Calculated properties

AlN (space group P42/mnm), Si on Al's site by DFT-HSE06 (remark: further charges may be stable) => transition level above valence band (+1/-1) 5.10 eV, transition level below conduction band (+1/-1) 0.11 eV
Ca4Si2O7F2 (space group P21/c), P on Si's site, site 4e at 0.35 0.69 0.88 by r2SCAN with HSE06 band edges => transition level above valence band (+1/-1) 4.99 eV, transition level below conduction band (+1/-1) 1.47 eV
alpha-magnesium antimonide, $\mathrm{H_{i}}$ by DFT-HSE06 => transition level above valence band (+1/-1) 0.22 eV, transition level below conduction band (+1/-1) 0.40 eV
ZnAl$_2$GeN$_4$ (space group I$\bar{4}$2m), $\mathrm{V_{N}}$ by DD-RSH-CAM => transition level above valence band (0/-1) 4.51 eV, transition level below conduction band (0/-1) 0.37 eV
Bi$_{12}$SnO$_{20}$ (space group I23), $\mathrm{Sn_{Bi}}$ by DD-RSH-CAM => transition level above valence band (+1/-1) 2.71 eV, transition level below conduction band (+1/-1) 1.43 eV
β-silicon nitride (space group P6$_3$/m), $\mathrm{Au_{i}}$ by DFT-HSE06 => transition level above valence band (+1/0) 3.32 eV, transition level below conduction band (+1/0) 2.45 eV, transition level above valence band (0/-1) 3.48 eV, transition level below conduction band (0/-1) 2.28 eV
wurtzite GaN (space group P63mc), C on N's site next to Mn on Ga's site by DFT-HSE06 => transition level above valence band (+1/0) 1.22 eV, transition level below conduction band (+1/0) 1.98 eV, transition level above valence band (0/-1) 1.65 eV, transition level below conduction band (0/-1) 1.55 eV, transition level above valence band (-1/-2) 3.05 eV, transition level below conduction band (-1/-2) 0.15 eV
RbVO(P$_2$O$_7$) (space group P2$_1$/c), $\mathrm{Va_{O}}$, crystallographic site 4e, x/a = 0.04, y/b = 0.02, z/c = 0.9 by r2SCAN with HSE06 band edges (remark: further charges may be stable) => transition level above valence band (+2/+1) 1.01 eV, transition level below conduction band (+2/+1) 2.48 eV, transition level above valence band (+1/0) 2.47 eV, transition level below conduction band (+1/0) 1.02 eV
4H-silicon carbide (space group P6$_3$mc), $\mathrm{F_{i}}$-$\mathrm{P_{Si}}$ associate by DFT-HSE06 => transition level above valence band (+2/0) 0.55 eV, transition level below conduction band (+2/0) 2.59 eV
BiSiTe$_3$ (space group R$\bar{3}$), $\mathrm{Sb_{Te}}$ by r2SCAN+rVV10 with HSE06 band edges => transition level above valence band (0/-1) 0.02 eV, transition level below conduction band (0/-1) 1.22 eV
CuLa3Se7Sn (space group P63, #173), antimony dopant on a tin site (SbSn) by r2SCAN+rVV10 with HSE06 band edges => transition level above valence band (+1/0) 1.06 eV, transition level below conduction band (+1/0) 1.12 eV, transition level above valence band (0/-1) 1.27 eV, transition level below conduction band (0/-1) 0.91 eV
PdB$_2$O$_4$ (space group I$\bar{4}$2d), $\mathrm{H_{i}}$ by r2SCAN with HSE06 band edges => transition level above valence band (+1/0) 2.00 eV, transition level below conduction band (+1/0) 0.92 eV
Ag$_2$Al$_2$Se$_3$S (space group C2), $\mathrm{Se_{Al}}$ by r2SCAN with HSE06 band edges => transition level above valence band (-2/-3) 2.38 eV, transition level below conduction band (-2/-3) 0.12 eV
cubic Y2O3 (space group Ia-3), H on O's site by DFT-HSE06 => transition level above valence band (+1/0) 4.91 eV, transition level below conduction band (+1/0) 0.75 eV, transition level below conduction band (0/-1) 0.74 eV
PtS2 (space group R-3m), interstitial Pt by r2SCAN+rVV10 with HSE06 band edges => transition level above valence band (+2/+1) 0.89 eV, transition level below conduction band (+2/+1) 1.18 eV, transition level above valence band (+1/0) 1.16 eV, transition level below conduction band (+1/0) 0.91 eV
LiBO2 (space group I-42d), Si on B's site by r2SCAN with HSE06 band edges => transition level above valence band (+1/0) 7.30 eV, transition level below conduction band (+1/0) 1.92 eV, transition level above valence band (0/-1) 7.33 eV, transition level below conduction band (0/-1) 1.88 eV, transition level above valence band (-1/-2) 8.94 eV, transition level below conduction band (-1/-2) 0.27 eV